Simulation summary

r2SCAN+D3(BJ) predicts that triclinic C<sub>4</sub>H<sub>20</sub>Cl<sub>6</sub>Ir<sub>2</sub>O<sub>6</sub> (P-1) (under 4 GPa) (remark: doubtful) has an electron band mass of 2.60 m_0.